Co2FeGe (No. 123), +1.6% equibiaxial strain in (001) / TM / DOS within ~0.2 eV of EF: 0.434 states/eV per atom / average vF: 3.929 10⁵ m/s / spin polarization around the Fermi energy: -12.89 % / maximum site-projected spin moment: 2.832 μB